rev-vdW-DF2 predicts that the band of the torsion of OH bonded to Hf (mixed with the antisymmetric Zr-Cl stretch of Cl bonded to Zr; one mode per cell) at the reacting site after the step Hf-O-H* + ZrCl4 → Hf-O-ZrCl3* + HCl (earlier: HfCl4 binds at O-H and loses Cl as HCl, then H2O replaces the grafted group's Cl with OH, releasing HCl (three times)) on OH-terminated α-cristobalite SiO2(101) with 4.9 single Si-OH groups per nm² (1.6 nm² surface cell) (remark: not checked against measurements; the product may have lower forms; less sure, as it couples to atoms that were held) has an IR intensity per cell with the field normal to the surface of 6.6 km/mol.